{"compound": "Sc4PtCu2Zn", "space_group": "R-3m", "method": "r2SCAN", "field gradient Vzz (Pt) [×10²¹ V/m²]": 0.86, "field gradient's asymmetry (Pt)": 0.00}
{"compound": "PdNaRbAs", "space_group": "No. 11", "method": "r2SCAN+rVV10", "formation energy [eV per atom]": -0.43}
{"compound": "Ru(0001) on LaInO3(010) (orthorhombic perovskite structure)", "method": "r2SCAN+rVV10 with HSE06 band edges", "electron barrier [eV]": 1.93}
{"compound": "AuRb7O2I2", "space_group": "No. 44", "method": "r2SCAN+rVV10", "field gradient Vzz (Au) [×10²¹ V/m²]": -1.60, "field gradient's asymmetry (Au)": 0.88, "quadrupole coupling size (Au) [MHz]": 21.2, "highest NQR line (Au) [MHz]": 11.9}
{"compound": "thorium nitride iodide", "space_group": "No. 129", "system": "manganese replacing thorium, in the growth that favours it most", "method": "r2SCAN+rVV10 with HSE06 band edges", "remark": "further charges may be stable", "formation energy with Fermi level in mid gap [eV]": 1.26}
{"compound": "Ca2TeF2", "space_group": "No. 139", "method": "r2SCAN", "hole Frohlich coupling": 3.42, "hole polaron binding [meV]": 131}
{"compound": "CuPtNi", "space_group": "No. 129", "method": "r2SCAN with spin–orbit coupling", "orbital moments (spins along c, Pt) [μB]": 0.039, "orbital moments (spins along a, Ni) [μB]": 0.042, "orbital moments (spins along a, Pt) [μB]": 0.046}
{"compound": "calcite-type magnesium carbonate", "system": "thulium replacing magnesium, in the growth that favours it most", "method": "r2SCAN with HSE06 band edges", "formation energy with Fermi level in mid gap [eV]": 0.86}